{"formula": "InAl3Sb2As2", "sg": "P3m1, No. 156", "xc": "PBE0", "calculated direct band gap [eV]": 1.073}
{"formula": "Sr2Cu2SSeF2", "sg": "P4mm, No. 99", "xc": "TPSS", "calculated direct band gap [eV]": 1.484}
{"formula": "Li2InGaSe4", "sg": "I-4, No. 82", "xc": "B3LYP", "calculated direct band gap [eV]": 2.969}
{"formula": "alpha-GeTe", "sg": "R3m", "case": "-1.6% biaxial strain in the (10-10) plane", "xc": "HSE06", "calculated direct band gap [eV]": 0.950}
{"formula": "K2TaNbO6", "sg": "Cm, No. 8", "xc": "PBEsol", "calculated direct band gap [eV]": 2.183}
{"formula": "BaPb3Se4", "sg": "Cmmm, No. 65", "xc": "PBEsol", "calculated direct band gap [eV]": 0.705}
{"formula": "Zr3SSe5", "sg": "P3m1", "case": "on the lattice of Sn3SSe5", "xc": "rVV10", "calculated direct band gap [eV]": 0.782}
{"formula": "MgCdSe2", "sg": "Cm, No. 8", "case": "P = 1 GPa", "xc": "HSE06", "calculated direct band gap [eV]": 2.494}
{"formula": "Si7Sn", "sg": "I-42m, No. 121", "xc": "r2SCAN0", "calculated direct band gap [eV]": 1.893}
{"formula": "BNbO4", "sg": "F-43m, No. 216", "case": "+1% biaxial strain parallel to (001)", "xc": "r2SCAN+D3(BJ)", "calculated direct band gap [eV]": 5.075}
{"formula": "TeSO6", "sg": "R-3", "xc": "HSE06", "calculated direct band gap [eV]": 3.132}
{"formula": "wurtzite BeO", "sg": "P63mc", "xc": "sX-LDA", "calculated direct band gap [eV]": 9.378, "experiment": "band gap 10.6 eV"}
{"formula": "CuSiSbS", "sg": "R3m, No. 160", "case": "using the CuSiAsS cell parameters", "xc": "HSE06", "calculated direct band gap [eV]": 1.758}
{"formula": "PbMg4SeTe4", "sg": "I4/mmm, No. 139", "xc": "HISS+SOC", "calculated direct band gap [eV]": 1.184}
{"formula": "SrTl2O2", "sg": "R-3m, No. 166", "xc": "rev-vdW-DF2", "calculated direct band gap [eV]": 1.593}
{"formula": "InAl2AsSb2", "sg": "P3m1", "xc": "HSE06", "calculated direct band gap [eV]": 0.418}